r2SCAN+rVV10 gives a shorted thin-film capacitor of wurtzite-structured Al₀.₇₅Y₀.₂₅N(0001) with Zr-terminated ZrN(111) as top and bottom electrodes (8 cation monolayers, zigzag-chain minority-cation order, rs-ZrN epitaxially strained to the film, abrupt interfaces, single-domain state, values for the interface that P points toward) (remark: not checked against measurements) a number of contacts from film N to electrode Zr, normalized by interface area of 2.7 per nm², a shortest N(film)–Zr(electrode) distance of 2.48 Å, an average N(film)–Zr(electrode) contact distance of 2.48 Å, a number of contacts from film Al to electrode Zr, normalized by interface area of 24.2 per nm², a shortest Al(film)–Zr(electrode) distance of 2.98 Å and an average Al(film)–Zr(electrode) contact distance of 3.11 Å.